Calculated properties

the reaction CH2N* → HCN* + H* on Ru(0001) | rev-vdW-DF2 | breaking C-H bond distance at the TS: 1.48 Å | magnitude of the imaginary frequency at the transition state in the rigid-slab approximation: 749 1/cm | Bader charge on the adsorbate in the transition state (net): -0.69 e | zero-point energy correction to the forward activation energy: -0.17 eV
loss of one H atom from adsorbed CCHCHC(O)CHC to the Mo(110) surface, leaving CCHC(O)CHCC* and H* | rev-vdW-DF2 | breaking C-H bond distance at the TS: 1.53 Å | magnitude of the imaginary frequency at the transition state in the rigid-slab approximation: 968 1/cm | Bader charge on the adsorbate in the transition state (net): -2.81 e | zero-point energy correction to the forward activation energy: -0.16 eV
reaction CCHO* + O* → CCO* + OH* on the Ir(211) surface | rev-vdW-DF2 | breaking C-H bond distance at the TS: 1.41 Å | H–O distance in the transition state, forming bond: 1.22 Å | magnitude of the imaginary frequency at the transition state in the rigid-slab approximation: 1426 1/cm | Bader charge on the adsorbate in the transition state (net): -0.94 e | zero-point energy correction to the forward activation energy: -0.16 eV